Calculated properties

* V2Mo3Cr4 (P-3m1, No. 164): r2SCAN unit-cell parameter a 4.209 Å, cell length c 7.740 Å, mass density 8.357 g/cm^3, average nearest-neighbor distance 2.536 Å, minimum nearest-neighbour distance 2.518 Å